* PaSn4S7 (Cm): r2SCAN+rVV10 Sn–S nearest-neighbor distance 2.56 Å, Pa–S nearest-neighbor distance 2.62 Å
* NiI3 (C2/m, No. 12): r2SCAN+U+rVV10 V/N 31.7 Å³/atom
* ordered CaPt2Sn0.5Ge1.5 (P-4m2, No. 115): DFT-r2SCAN bulk modulus B 114 GPa
* Gd2H2IBr3 (P3m1): DFT-HSE06 calculated direct band gap 4.17 eV, calculated band gap in the presence of spin-orbit coupling 3.69 eV
* Tl2CrBr4 (I4/mmm, No. 139): r2SCAN+U+rVV10 net magnetization 0.21 T, degree of spin polarisation at the Fermi energy 100 %
* YbAgGa2 (Pnma, No. 62): DFT-r2SCAN bulk modulus B 76 GPa
* K3Na2TlF6 (C2/m, No. 12): DFT-r2SCAN E_above_hull 61 meV atom⁻¹, cohesive energy per atom 3.71 eV per atom, calculated density 3.89 g/cm³, E_form (SOC) -2.686 eV per atom
* NdMgSn (I4/mmm): DFT-r2SCAN enthalpy of formation -0.70 eV per atom
* Na5YMo4O16 (I41/a, No. 88): r2SCAN shifted to the HSE06 gap no(589 nm) 1.94, refractive index n in the crystallographic c direction at λ = 589 nm 1.95
* Na4Au2BiSb (Amm2): r2SCAN+rVV10 Au 5d electron count per atom (filled states) 9.8, occupied Au 5d band center relative to the valence band maximum -4.00 eV, Bi 6s electron count per atom (filled states) 1.8, occupied Bi 6s band center relative to the valence band maximum -10.60 eV, Bi 6p electron count per atom (filled states) 4.3, occupied Bi 6p band center relative to the valence band maximum -1.74 eV
* ZnIn2TiO6 (R3, No. 146): DFT-r2SCAN ⟨q_Bader⟩(Zn) 1.35 e, ⟨q_Bader⟩(In) 1.98 e, ⟨q_Bader⟩(Ti) 2.33 e, ⟨q_Bader⟩(O) -1.27 e
* EuSbO2Br (Cmcm, No. 63): DFT-r2SCAN calculated band gap 0.49 eV
* ordered ZrBr1.5Cl0.5 (Pmn21, No. 31): r2SCAN+rVV10 Zr 4d electron count per atom (filled states) 3.0, occupied Zr 4d band center relative to the valence band maximum -2.46 eV, Br 4p electron count per atom (filled states) 5.2, occupied Br 4p band center relative to the valence band maximum -4.82 eV, Cl 3p electron count per atom (filled states) 5.4, occupied Cl 3p band center relative to the valence band maximum -5.45 eV
* Ca4PdGa (C2/c, No. 15): DFT-r2SCAN Vzz(Pd) -8.61 ×10²¹ V/m², EFG asymmetry (Pd) 0.76, magnitude of e²qQ/h at the Pd site 137 MHz, Pd NQR frequency ν_NQR (highest line) 37.8 MHz, Vzz(Ga) 6.62 ×10²¹ V/m², EFG asymmetry (Ga) 0.16
* Sc2SnSe4 (Cmcm, No. 63), 119Sn Mössbauer spectrum: DFT-r2SCAN Sn isomer shift relative to CaSnO3 or SnO2 3.81 mm/s, quadrupole splitting ΔEQ of Sn -1.77 mm/s, Vzz(Sn) 21.3 ×10²¹ V/m², EFG asymmetry (Sn) 0.19
* K2Hf2O5 (Pnna, No. 52): DFT-r2SCAN bulk modulus B 96 GPa